Simulation summary

Compound, System, Theory, Remark, Minimum W–W bond length [Å], Longest W–W bond length [Å], W(surface)-O(adsorbate) bond distance [Å], W(surface)-Cl(adsorbate) bond distance [Å]
adsorbate-free W (110) facet, "surface W atom (bonded to 10 W, and to O and Cl of the adsorbate; 0.1 Å above the adsorbate-free surface's top heavy atom) beside intact adsorbed MoO2Cl2, areal coverage of 0.88 per square nanometer", r2SCAN+rVV10, "partly dissociated, with a bond stretched by over 18%; at best metastable, as a reacted form is lower", 2.74, 3.27, 2.20, 2.54